corundum (Al$_{2}$O$_{3}$), Mg–Mg complex (Mg$_\text{Al}$–Mg$_\text{Al}$), charge -1, spin 1/2, about C1 symmetry, nucleus: O with 3 Al at 1.84 to 1.92 Å and 1 Mg at 2.13 Å, 2.55 Å from the atom with the most spin by r2SCAN on HSE06 geometries (remark: in a test radical the isotropic part was over 25% off the all-electron value) → ¹⁷O A$_{iso}$ -9.77 MHz, anisotropic ¹⁷O hyperfine coupling constant b (A∥ = a + 2b) -10.2 MHz